Formula, Symmetry, Theory, Elastic Debye temperature θD [K]
ordered SrSe0.8Te0.2, No. 87, HSE06, 253.2